DFT results

lone W adatom on the Pt-alloyed Cu(100) surface, with Pt in 25% of top-layer sites; transition-state theory on r2SCAN+rVV10 (remark: not checked against measurements; a lower route may have been missed; a lower site may have been missed; the adatom is metastable, as it's lower once it enters or rearranges the surface; functionals disagree on its spin; the added element's arrangement is assumed; the prefactor is assumed, and may be tenfold off); hopping rate per path in the easiest direction at 25 °C 0.79 s⁻¹; hopping rate per path in the easiest direction at 100 °C 390 s⁻¹; hopping rate per path in the easiest direction at 250 °C 490000 s⁻¹; hopping rate per path in the easiest direction at 400 °C 2.7e+07 s⁻¹
SiH3N(CH3)2* → N(CH3)2* + SiH3* on Si-terminated NiSi2(111) with 5.2 CH2CHCH2 nm⁻² preadsorbed, 1.15 nm² of surface per periodic cell; harmonic transition-state theory on optB88-vdW//rev-vdW-DF2 (remark: the same calculation in rev-vdW-DF2 missed its lab check on clean surfaces' barriers; the layer has a lower arrangement that the search missed; the barrier may be too high, as the path starts above the reactants' lowest state; the surface itself rearranges; the search may have missed a lower arrangement of the layer; the path may rise further; only an estimate, as no saddle converged; may be too fast, as any rise to the separated fragments isn't counted); base-10 logarithm of the reaction probability per incident gas molecule at 300 °C, if not blocked by the layer -23.2
perovskite-phase CaTiO3 with 1 lanthanum and 1 sodium co-substituted for calcium in every 8 formula units, configuration: lowest-energy found, stress: none, space group: Pm; r2SCAN+rVV10 (remark: not checked against measurements); O character of the VBM 0.95; fractional contribution of titanium to the conduction band edge 0.93; fractional contribution of oxygen to the conduction band edge 0.05
amorphous indium gallium zinc oxide with an atomic ratio of In:Ga:Zn = 2:1:1, Zn atom (neighbours O at 1.82, 1.95, 2.01 and 2.12 Å; nearest metal Ga at 2.83 Å; 3.87 Å from the defect) at interstitial H (charge +1; as a hydroxyl; nearest metals Zn at 2.5 Å, In at 2.5 Å, Ga at 2.7 Å, In at 2.7 Å and In at 2.9 Å); r2SCAN (remark: such values missed their lab check; a learned potential made the glass; includes a lasting rearrangement of the glass); ⁶⁷Zn NMR quadrupolar coupling parameter C_Q -30.8 MHz; asymmetry parameter η of the electric field gradient tensor 0.58